Calculated properties

Task: estimate the r²SCAN result for Au3Zn2Zr in P-3m1.
Answer: unscreened Drude ħω_p 4.18 eV, unscreened plasma energy (minimum over polarisation directions) 3.71 eV, lowest volume plasmon energy Ep 12.21 eV, LSPR quality factor −ε′/ε″ (λ = 633 nm) 0.29, total solar absorptance of an opaque surface 35 % and visible transmittance T_vis at a film thickness of 10 nm 25 %

Q: What does r²SCAN give for CuRuScZr in F-43m?
A: The unscreened Drude ħω_p is 4.57 eV, the lowest volume plasmon energy Ep is 13.91 eV, the LSPR quality factor −ε′/ε″ (λ = 633 nm) is 0.06, the total solar absorptance of an opaque surface is 44 %, the visible transmittance T_vis at a film thickness of 10 nm is 29 % and the average imaginary part of the interband relative permittivity (800–2500 nm) is 32.